Computed values

According to HISS, V6SnGe (Pm-3) has a lowest optical phonon at the zone centre (negative if imaginary) of 124.1 cm⁻¹.
At the r²SCAN level, NbTaCN (C2, monoclinic) shows a density of states within about 0.4 eV of the Fermi level of 0.290 states/eV per atom and an energy relative to the C2/m order of 0.376 meV/atom.
At the HSE06 level, Sn2CuNi4Sb (I4/mmm, tetragonal) shows a computed band gap of 0.00 eV.
According to PBEsol, CuAuCo2N (P4/mmm, tetragonal) (remark: not the ground state) has a computed band gap of 0.00 eV.
According to PBEsol, La6In2GaGe (F222) has a volume of 28.7 Å³ per atom.
At the PBEsol+D3 level, Mg4BC (P-3m1, trigonal) (P-3m1 ordering, 0% unlike pairs) (remark: doubtful: it includes the strain energy of another functional's geometry) shows an energy relative to the P3m1 order of 213.3 meV/atom.
According to r²SCAN-L, Al2In3Sb5 (R3m, rhombohedral) has a computed band gap of 0.52 eV.
At the HSE06 level, Mg3Hg2Te5 (R3m, rhombohedral) shows a volume of 34.4 Å³ per atom.
At the HISS level, Ag2BaSiS3Se (Cmc2_1, orthorhombic) shows a computed band gap of 2.33 eV.
According to r²SCAN+rVV10+SOC, Hf7TaN4 (P3m1, trigonal) ((0001) in-plane biaxial strain of +1.6%, no out-of-plane cell relaxation) has a density of states within about 0.4 eV of the Fermi level of 0.519 states/eV per atom.
According to HSE06@PBE, Sn2S3Se (P3m1, trigonal) (+3% equibiaxial strain in (0001)) has a computed band gap of 1.53 eV.
According to vdW-DF-cx, CrK2Cl2Br2 (I4/mmm, tetragonal) has a volume of 28.1 Å³ per atom.